Relaxed structures from a DFT study of the etch step *Al + *OH + HI(g) → *Al-I + H2O(g) (HI turning OH into H2O) on AlN(10-10), with one OH on each top Al and one H on each top N

They can include metastable forms, forms that only their symmetry keeps from distorting, and reference structures, such as a clean host or a free molecule. Many lattices were held, and may come from another functional. Learned potentials proposed many of the starting structures, and made any amorphous part.

A slab (48 Al, 25 H, 1 I, 48 N and 12 O atoms), relaxed in r2SCAN+rVV10 with the first 66 atoms held:
134
Lattice="10.556 0 0 -4.6852 8.7729 0 0 0 27.5" pbc="T T F"
H 3.759 1.331 6
H 6.495 2.793 6.001
H -1.322 4.256 6
H 1.415 5.717 6.001
H 4.154 7.18 6
H -3.665 8.642 6.001
O 1.744 0.235 6.521
O 4.482 1.697 6.521
O 7.219 3.159 6.521
O -0.599 4.622 6.521
O 2.139 6.083 6.521
O 4.877 7.546 6.521
H 8.129 1.276 7.295
H 0.311 2.738 7.295
H 3.049 4.2 7.295
H 5.787 5.662 7.295
H -2.032 7.125 7.295
H 0.706 8.587 7.295
Al 1.382 0.71 8.15
N 8.305 0.917 8.241
Al 4.12 2.172 8.15
N 0.487 2.38 8.241
Al 6.857 3.634 8.15
N 3.225 3.842 8.241
Al -0.961 5.096 8.15
N 5.963 5.304 8.241
Al 1.777 6.558 8.15
N -1.856 6.766 8.241
Al 4.515 8.021 8.15
N 0.882 8.228 8.241
Al 6.636 0.75 9.088
N 3.014 0.944 9.072
Al -1.182 2.212 9.088
N 5.751 2.406 9.072
Al 1.556 3.675 9.088
N 8.489 3.868 9.072
Al 4.293 5.137 9.088
N 0.671 5.33 9.072
Al -3.525 6.599 9.088
N 3.409 6.792 9.072
Al -0.787 8.061 9.088
N -4.409 8.254 9.072
Al 0 -0.001 10.861
N 6.924 0.212 10.868
Al 2.738 1.462 10.861
N -0.894 1.675 10.868
Al 5.475 2.924 10.861
N 1.844 3.137 10.868
Al -2.343 4.386 10.861
N 4.582 4.599 10.868
Al 0.395 5.848 10.861
N -3.237 6.061 10.868
Al 3.133 7.31 10.861
N -0.499 7.523 10.868
Al 5.278 0.001 11.768
N 1.645 0.212 11.762
Al 8.015 1.463 11.768
N 4.383 1.675 11.762
Al 0.197 2.925 11.768
N 7.121 3.137 11.762
Al 2.935 4.387 11.768
N -0.697 4.599 11.762
Al 5.673 5.849 11.768
N 2.041 6.061 11.762
Al -2.145 7.311 11.768
N 4.778 7.523 11.762
Al 4.504 8.043 13.55
Al 1.37 0.732 13.554
N 8.295 0.943 13.552
Al 4.103 2.192 13.554
N 0.478 2.406 13.556
Al 6.844 3.657 13.551
N 3.208 3.866 13.557
Al -0.974 5.117 13.552
N 5.95 5.329 13.551
Al 1.762 6.578 13.552
N -1.864 6.794 13.558
N 0.867 8.253 13.56
Al 6.649 0.735 14.44
N 5.752 2.405 14.45
N -2.063 3.864 14.446
Al 4.305 5.116 14.45
N 3.411 6.791 14.444
N 3.015 0.942 14.46
Al -1.167 2.193 14.453
Al 1.564 3.653 14.464
N 0.671 5.331 14.456
Al 7.04 6.581 14.45
Al -0.779 8.041 14.466
N -4.409 8.256 14.451
Al -0.003 0.02 16.239
N 6.933 0.213 16.225
Al 2.72 1.482 16.246
N 9.661 1.673 16.237
Al 5.461 2.954 16.23
Al -2.35 4.409 16.225
N 4.578 4.602 16.231
Al 0.383 5.859 16.239
N 7.319 6.058 16.22
Al 3.134 7.327 16.219
N 1.835 3.135 16.253
N -0.491 7.523 16.274
Al 5.296 0.008 17.103
N 1.663 0.177 17.081
Al 8.03 1.455 17.13
N 4.401 1.654 17.076
N 7.137 3.112 17.067
N -0.685 4.572 17.079
N 2.055 6.05 17.069
N 4.798 7.492 17.073
Al 0.201 2.899 17.188
Al 2.948 4.369 17.16
Al 5.691 5.817 17.159
Al -2.153 7.273 17.181
H 1.513 0.502 18.049
H 4.184 1.941 18.045
H 6.928 3.469 18.011
H -0.895 4.921 18.026
H 1.91 6.312 18.049
H 4.616 7.81 18.031
O 8.097 0.83 18.768
O 0.244 2.271 18.792
O 3.073 3.863 18.787
O 5.888 5.223 18.769
O -2.003 6.578 18.757
O 1.136 8.443 18.82
H 6.716 0.114 19.044
H 6.632 5.597 19.261
H 8.75 1.196 19.378
H 0.959 2.471 19.408
H 3.782 4.121 19.382
H -1.818 7.171 19.507
H 0.428 8.698 19.529
I 3.307 0.668 20.565

A slab (48 Al, 23 H, 1 I, 48 N and 11 O atoms), relaxed in r2SCAN+rVV10 with the first 66 atoms held:
131
Lattice="10.556 0 0 -4.6852 8.7729 0 0 0 27.5" pbc="T T F"
H 3.759 1.331 6
H 6.495 2.793 6.001
H -1.322 4.256 6
H 1.415 5.717 6.001
H 4.154 7.18 6
H -3.665 8.642 6.001
O 1.744 0.235 6.521
O 4.482 1.697 6.521
O 7.219 3.159 6.521
O -0.599 4.622 6.521
O 2.139 6.083 6.521
O 4.877 7.546 6.521
H 8.129 1.276 7.295
H 0.311 2.738 7.295
H 3.049 4.2 7.295
H 5.787 5.662 7.295
H -2.032 7.125 7.295
H 0.706 8.587 7.295
Al 1.382 0.71 8.15
N 8.305 0.917 8.241
Al 4.12 2.172 8.15
N 0.487 2.38 8.241
Al 6.857 3.634 8.15
N 3.225 3.842 8.241
Al -0.961 5.096 8.15
N 5.963 5.304 8.241
Al 1.777 6.558 8.15
N -1.856 6.766 8.241
Al 4.515 8.021 8.15
N 0.882 8.228 8.241
Al 6.636 0.75 9.088
N 3.014 0.944 9.072
Al -1.182 2.212 9.088
N 5.751 2.406 9.072
Al 1.556 3.675 9.088
N 8.489 3.868 9.072
Al 4.293 5.137 9.088
N 0.671 5.33 9.072
Al -3.525 6.599 9.088
N 3.409 6.792 9.072
Al -0.787 8.061 9.088
N -4.409 8.254 9.072
Al 0 -0.001 10.861
N 6.924 0.212 10.868
Al 2.738 1.462 10.861
N -0.894 1.675 10.868
Al 5.475 2.924 10.861
N 1.844 3.137 10.868
Al -2.343 4.386 10.861
N 4.582 4.599 10.868
Al 0.395 5.848 10.861
N -3.237 6.061 10.868
Al 3.133 7.31 10.861
N -0.499 7.523 10.868
Al 5.278 0.001 11.768
N 1.645 0.212 11.762
Al 8.015 1.463 11.768
N 4.383 1.675 11.762
Al 0.197 2.925 11.768
N 7.121 3.137 11.762
Al 2.935 4.387 11.768
N -0.697 4.599 11.762
Al 5.673 5.849 11.768
N 2.041 6.061 11.762
Al -2.145 7.311 11.768
N 4.778 7.523 11.762
N 0.476 2.406 13.55
Al 1.368 0.73 13.551
N 8.295 0.944 13.553
Al 4.109 2.193 13.551
Al 6.842 3.655 13.552
N 3.213 3.866 13.55
Al -0.976 5.12 13.552
N 5.951 5.329 13.559
Al 1.764 6.582 13.552
N -1.871 6.792 13.563
Al 4.502 8.042 13.55
N 0.871 8.255 13.562
N 3.017 0.939 14.447
Al -1.172 2.199 14.447
Al 1.567 3.659 14.446
N 3.411 6.792 14.448
N 6.15 8.248 14.449
Al 6.654 0.732 14.463
N 5.754 2.403 14.451
N -2.07 3.874 14.454
Al 4.301 5.115 14.452
N 0.669 5.333 14.451
Al 7.04 6.574 14.464
Al -0.775 8.041 14.459
Al 10.531 0.026 16.22
N 6.938 0.216 16.248
Al 2.731 1.491 16.219
N -0.887 1.685 16.219
Al 5.466 2.938 16.233
N 1.848 3.141 16.221
Al 8.201 4.392 16.241
N 4.575 4.59 16.229
Al 0.392 5.865 16.236
Al 3.125 7.33 16.232
N 7.313 6.054 16.276
N -0.506 7.52 16.261
N 1.65 0.203 17.061
N 4.395 1.641 17.078
Al 0.221 2.894 17.141
N 7.134 3.101 17.085
N -0.678 4.567 17.074
N 2.06 6.034 17.074
Al -2.155 7.319 17.138
N 4.796 7.499 17.076
Al 8.05 1.436 17.19
Al 2.941 4.361 17.158
Al 5.648 5.816 17.175
Al 0.624 8.758 17.177
H 1.448 0.562 18.003
H 4.189 2.007 18.018
H 6.931 3.433 18.037
H 1.879 6.407 18.018
H 4.586 7.878 18.014
H -0.824 4.843 18.052
O 1.081 8.234 18.744
O 8.48 0.951 18.784
O 0.477 2.361 18.771
O 3.101 3.751 18.775
O 5.671 5.15 18.778
H 9.254 1.374 19.181
H 1.222 2.76 19.242
H 3.825 4.15 19.277
H 6.184 5.566 19.478
H 0.514 8.181 19.513
I -1.965 6.84 19.679

A slab (48 Al, 23 H, 1 I, 48 N and 11 O atoms), relaxed in r2SCAN+rVV10 with the first 66 atoms held:
131
Lattice="10.556 0 0 -4.6852 8.7729 0 0 0 27.5" pbc="T T F"
H 3.759 1.331 6
H 6.495 2.793 6.001
H -1.322 4.256 6
H 1.415 5.717 6.001
H 4.154 7.18 6
H -3.665 8.642 6.001
O 1.744 0.235 6.521
O 4.482 1.697 6.521
O 7.219 3.159 6.521
O -0.599 4.622 6.521
O 2.139 6.083 6.521
O 4.877 7.546 6.521
H 8.129 1.276 7.295
H 0.311 2.738 7.295
H 3.049 4.2 7.295
H 5.787 5.662 7.295
H -2.032 7.125 7.295
H 0.706 8.587 7.295
Al 1.382 0.71 8.15
N 8.305 0.917 8.241
Al 4.12 2.172 8.15
N 0.487 2.38 8.241
Al 6.857 3.634 8.15
N 3.225 3.842 8.241
Al -0.961 5.096 8.15
N 5.963 5.304 8.241
Al 1.777 6.558 8.15
N -1.856 6.766 8.241
Al 4.515 8.021 8.15
N 0.882 8.228 8.241
Al 6.636 0.75 9.088
N 3.014 0.944 9.072
Al -1.182 2.212 9.088
N 5.751 2.406 9.072
Al 1.556 3.675 9.088
N 8.489 3.868 9.072
Al 4.293 5.137 9.088
N 0.671 5.33 9.072
Al -3.525 6.599 9.088
N 3.409 6.792 9.072
Al -0.787 8.061 9.088
N -4.409 8.254 9.072
Al 0 -0.001 10.861
N 6.924 0.212 10.868
Al 2.738 1.462 10.861
N -0.894 1.675 10.868
Al 5.475 2.924 10.861
N 1.844 3.137 10.868
Al -2.343 4.386 10.861
N 4.582 4.599 10.868
Al 0.395 5.848 10.861
N -3.237 6.061 10.868
Al 3.133 7.31 10.861
N -0.499 7.523 10.868
Al 5.278 0.001 11.768
N 1.645 0.212 11.762
Al 8.015 1.463 11.768
N 4.383 1.675 11.762
Al 0.197 2.925 11.768
N 7.121 3.137 11.762
Al 2.935 4.387 11.768
N -0.697 4.599 11.762
Al 5.673 5.849 11.768
N 2.041 6.061 11.762
Al -2.145 7.311 11.768
N 4.778 7.523 11.762
Al 4.501 8.042 13.549
Al 1.37 0.73 13.552
N 8.296 0.945 13.55
Al 4.106 2.193 13.55
N 0.476 2.406 13.553
Al 6.843 3.657 13.551
N 3.21 3.866 13.551
Al -0.975 5.12 13.553
N 5.952 5.331 13.559
Al 1.763 6.581 13.551
N -1.868 6.794 13.566
N 0.868 8.253 13.56
Al 6.65 0.735 14.449
Al -1.172 2.197 14.449
N 5.752 2.406 14.446
N 3.411 6.791 14.445
N 6.149 8.25 14.449
N 3.018 0.939 14.451
Al 1.565 3.658 14.451
N -2.068 3.873 14.454
Al 4.3 5.116 14.45
N 0.669 5.334 14.453
Al 7.041 6.577 14.464
Al -0.772 8.041 14.47
Al 10.536 0.022 16.222
N 6.938 0.22 16.221
Al 2.733 1.49 16.225
N -0.892 1.678 16.228
Al 5.462 2.941 16.228
N 1.843 3.137 16.229
Al 8.203 4.401 16.238
N 4.572 4.591 16.227
Al 0.392 5.864 16.239
Al 3.122 7.332 16.224
N 7.315 6.06 16.273
N -0.497 7.522 16.279
N 1.651 0.203 17.064
N 4.401 1.643 17.076
Al 0.215 2.892 17.149
N 7.133 3.109 17.075
N -0.678 4.566 17.073
N 2.06 6.035 17.074
N 4.794 7.498 17.073
Al 8.033 1.442 17.153
Al 2.939 4.36 17.162
Al 5.651 5.814 17.172
Al -2.151 7.318 17.159
Al 0.636 8.761 17.185
H 1.448 0.558 18.008
H 4.196 1.993 18.022
H 6.927 3.439 18.027
H -0.831 4.851 18.049
H 1.869 6.403 18.018
H 4.586 7.853 18.016
O 8.287 0.896 18.78
O 0.401 2.326 18.777
O 3.088 3.75 18.777
O 5.674 5.151 18.775
O 1.043 8.256 18.779
H 1.809 8.675 19.195
H 9.017 1.299 19.269
H 1.117 2.717 19.294
H 3.806 4.141 19.292
H 6.236 5.55 19.449
I -1.946 6.824 19.669

A slab (48 Al, 23 H, 1 I, 48 N and 11 O atoms), relaxed in r2SCAN+rVV10 with the first 66 atoms held:
131
Lattice="10.556 0 0 -4.6852 8.7729 0 0 0 27.5" pbc="T T F"
H 3.759 1.331 6
H 6.495 2.793 6.001
H -1.322 4.256 6
H 1.415 5.717 6.001
H 4.154 7.18 6
H -3.665 8.642 6.001
O 1.744 0.235 6.521
O 4.482 1.697 6.521
O 7.219 3.159 6.521
O -0.599 4.622 6.521
O 2.139 6.083 6.521
O 4.877 7.546 6.521
H 8.129 1.276 7.295
H 0.311 2.738 7.295
H 3.049 4.2 7.295
H 5.787 5.662 7.295
H -2.032 7.125 7.295
H 0.706 8.587 7.295
Al 1.382 0.71 8.15
N 8.305 0.917 8.241
Al 4.12 2.172 8.15
N 0.487 2.38 8.241
Al 6.857 3.634 8.15
N 3.225 3.842 8.241
Al -0.961 5.096 8.15
N 5.963 5.304 8.241
Al 1.777 6.558 8.15
N -1.856 6.766 8.241
Al 4.515 8.021 8.15
N 0.882 8.228 8.241
Al 6.636 0.75 9.088
N 3.014 0.944 9.072
Al -1.182 2.212 9.088
N 5.751 2.406 9.072
Al 1.556 3.675 9.088
N 8.489 3.868 9.072
Al 4.293 5.137 9.088
N 0.671 5.33 9.072
Al -3.525 6.599 9.088
N 3.409 6.792 9.072
Al -0.787 8.061 9.088
N -4.409 8.254 9.072
Al 0 -0.001 10.861
N 6.924 0.212 10.868
Al 2.738 1.462 10.861
N -0.894 1.675 10.868
Al 5.475 2.924 10.861
N 1.844 3.137 10.868
Al -2.343 4.386 10.861
N 4.582 4.599 10.868
Al 0.395 5.848 10.861
N -3.237 6.061 10.868
Al 3.133 7.31 10.861
N -0.499 7.523 10.868
Al 5.278 0.001 11.768
N 1.645 0.212 11.762
Al 8.015 1.463 11.768
N 4.383 1.675 11.762
Al 0.197 2.925 11.768
N 7.121 3.137 11.762
Al 2.935 4.387 11.768
N -0.697 4.599 11.762
Al 5.673 5.849 11.768
N 2.041 6.061 11.762
Al -2.145 7.311 11.768
N 4.778 7.523 11.762
Al 1.368 0.731 13.549
Al 6.844 3.655 13.55
N 8.291 0.942 13.56
Al 4.108 2.192 13.552
N 0.479 2.407 13.55
N 3.214 3.867 13.553
Al -0.975 5.119 13.551
N 5.948 5.328 13.551
Al 1.763 6.582 13.553
N -1.866 6.793 13.558
Al 4.501 8.043 13.551
N 0.869 8.256 13.567
N 3.015 0.938 14.449
Al -1.167 2.197 14.449
Al 1.567 3.659 14.449
N -2.066 3.868 14.446
N -4.407 8.253 14.445
Al 6.651 0.73 14.47
N 5.756 2.401 14.45
Al 4.303 5.12 14.451
N 0.67 5.334 14.454
Al 7.038 6.578 14.45
N 3.407 6.796 14.453
Al -0.778 8.038 14.465
Al -0.011 0.021 16.225
Al 2.718 1.484 16.221
N -0.88 1.683 16.222
Al 5.471 2.951 16.225
N 1.846 3.14 16.229
Al 8.2 4.403 16.227
N 4.582 4.599 16.229
Al 0.385 5.861 16.237
N 7.31 6.054 16.227
Al 3.13 7.327 16.238
N 6.926 0.211 16.279
N -0.503 7.521 16.273
N 1.661 0.186 17.073
N 4.389 1.664 17.063
N 7.138 3.105 17.075
Al 2.954 4.354 17.15
N -0.685 4.571 17.075
N 2.06 6.028 17.073
N 4.798 7.498 17.074
Al 5.273 0.005 17.16
Al 8.059 1.451 17.184
Al 0.216 2.904 17.155
Al 5.677 5.822 17.162
Al -2.167 7.275 17.171
H 1.455 0.541 18.016
H 4.188 2.019 18.008
H 6.934 3.456 18.021
H -0.893 4.903 18.026
H 1.906 6.314 18.049
H 4.605 7.866 18.017
O 8.464 0.947 18.779
O 0.473 2.361 18.782
O 3.149 3.792 18.777
O 5.831 5.217 18.778
O -2.143 6.614 18.776
H 9.225 1.368 19.201
H 1.203 2.765 19.27
H 3.868 4.188 19.286
H 6.556 5.608 19.284
H -1.575 7.01 19.446
I 0.792 8.282 19.67
